Simulation summary

| compound | symmetry | case | functional | remark | result | measured |
|---|---|---|---|---|---|---|
| lithium niobium molybdenum boride Li3Nb3Mo4B20 | Immm | - | r²SCAN | - | shear modulus 233 GPa; modulus of elasticity 541 GPa | - |
| Si3B22C4 | Cm | - | r²SCAN | - | density 2.64 g/cm3; E_compound − E_competing phases 75 meV per atom; energy of cohesion 6.26 eV/atom | - |
| Mn2GaAl(AsO4)4 | C2 | - | r2SCANh | - | ΔHf -1.73 eV/atom | - |
| Lu2Co3NiTl2 intermetallic | Pmm2 | - | r²SCAN | - | density 11.64 g/cm3; E_compound − E_competing phases 62 meV per atom; energy of cohesion 4.12 eV/atom; DOS at EF 0.56 per eV per atom | - |
| gadolinium vanadium oxide Gd2VO5 | Pna21 | - | r2SCAN+U | - | density 6.98 g/cm3; E_compound − E_competing phases 68 meV per atom | - |
| Fe2Ru2CuGa7 intermetallic | C2 | (10-1) face | r²SCAN | - | surface energy σ 1.33 J/m2 | - |
| In5Si2 | P-3m1 | - | r²SCAN | - | ΔHf 0.23 eV/atom | - |
| CaGaSb2 | R-3m | - | r²SCAN | - | average volume per atom 27.4 Å³/atom | - |
| GaRuNbO6 | P-1 | - | r²SCAN | - | magnetic moment per atom 0.00 Bohr magnetons per atom | - |
| CaCo2AlSi2 | Cmcm | - | r²SCAN | - | compression modulus 121 GPa | - |
| nickel aluminum oxide NiAl2O5 | C2/m | - | r2SCAN+U | - | ΔHf -2.34 eV/atom | - |
| Cu2HfRuS5 | Pmn21 | - | r2SCAN+rVV10 | - | computed energy band gap 0.51 eV | - |
| LiNbFeGa intermetallic | F-43m | - | r²SCAN | - | density 7.01 g/cm3; E_compound − E_competing phases 126 meV per atom; energy of cohesion 4.02 eV/atom; DOS at EF 0.21 per eV per atom | - |
| ZrTi3Mn8 | P3m1 | - | PBEsol | - | ΔHf -0.24 eV/atom | - |
| KH2PO4 | Fdd2 | - | r²SCAN | - | ΔHf -1.96 eV/atom | KH2PO4 (I-42d): formation enthalpy -1568.3 kJ/mol (298 K) |
| Nb2W6Mn | P-3m1 | - | r²SCAN | - | magnetic moment per atom 0.00 Bohr magnetons per atom | - |
| LiPbNdIrO6 | P21 | - | r2SCANh | 4f levels left out | computed lowest direct bandgap 1.38 eV | - |
| iron indium rhenium oxide FeInReO6 | P-421m | - | r²SCAN | - | energy by which the lowest altermagnetic ordering is favored over its best non-AM competitor -60.6 meV per magnetic atom | - |
| strontium copper fluoride SrCu2F6 | C2/m | - | r²SCAN | - | magnetic moment per atom 0.00 Bohr magnetons per atom | - |
| ZnTi2GeS6 | Cm | - | r²SCAN | - | average volume per atom 20.6 Å³/atom | - |
| CoScO3 | Pnma | - | the RPA on formation and cohesion (on r2SCAN's orbitals) | from ferromagnetic hcp Co | formation energy from exact exchange plus RPA correlation (EXX+RPA) -2.51 eV/atom | - |
| ZrTiVMn3 intermetallic | P63mc | double counting: fixed, bands: pbesol, kelvin: 600 | PBEsol+DMFT at 600 K with a fixed double counting, paramagnetic | - | Eg (DMFT, paramagnetic) 0.0 eV; DMFT mass enhancement 1.83; γ per formula unit (DMFT) 39.2 mJ/(mol K²); largest persistent on-site moment along one axis in the paramagnetic DMFT solution 0.91 Bohr magnetons; largest instantaneous local magnetic moment along one axis from DMFT 2.30 Bohr magnetons | - |
| Ba(O2)Cl | P-4m2 | - | r²SCAN | - | ΔHf -1.80 eV/atom | - |
| pyrite-type ReN2 | - | - | HSE06 | - | computed lowest direct bandgap 1.67 eV | - |
| manganese iron indium oxide MnFeIn2O6 | P31m | - | r2SCAN+U | - | density 6.19 g/cm3; E_compound − E_competing phases 11 meV per atom | - |
| Sm4EuNi3C | Cmcm | - | r²SCAN | - | ΔHf -0.26 eV/atom | - |
| barium lanthanum molybdenum oxide Ba3LaMo3O12 | R3c | - | r2SCAN+U | the magnetic order is undecided | max. atomic moment 0.40 Bohr magnetons; saturation magnetization 0.00 T; energetic preference for ferromagnetism over the lowest-lying alternative ordering -2 meV per magnetic atom | - |
| TiAsPSe6 | R3 | - | r²SCAN | - | compression modulus 13 GPa | - |
| magnesium iron selenide Mg2Fe2Se5 | P2/c | - | r2SCAN+rVV10 | - | density 4.59 g/cm3; E_compound − E_competing phases 52 meV per atom; energy of cohesion 3.81 eV/atom; DOS at EF 0.19 per eV per atom | - |
| Nd2AlMoO6 | P21/c | - | HSE06 | 4f levels left out | computed energy band gap 3.16 eV | - |
| scandium gallium nitride ScGaN2 | Pmn21 | - | r²SCAN | - | magnetic moment per atom 0.00 Bohr magnetons per atom | - |
| lutetium ruthenium oxide Lu2RuO5 | P42/m | - | r²SCAN | - | computed lowest direct bandgap 0.24 eV | - |